Calculated properties

* Cd2SnSiAs4 (I-4, no. 82): DFT (PBEsol) (remark: without LO-TO splitting) top zone-centre optical mode 367 cm^-1
* NiAg5 (Cmmm): EAM (force field) (remark: without LO-TO splitting) top zone-centre optical mode 187 cm^-1
* VWRuC (P-6m2): SevenNet-l3i5 (machine-learned potential) (remark: without LO-TO splitting) top zone-centre optical mode 582 cm^-1
* BaFe2C2 (I4/mmm, no. 139), ε_biax = -1.5% in the (001) plane: DFT (r2SCAN) (remark: without LO-TO splitting) top zone-centre optical mode 624 cm^-1